Computed values

We ran LDA on PbZnSSe (P63mc) and found that its mean electron effective mass is 0.28 electron masses.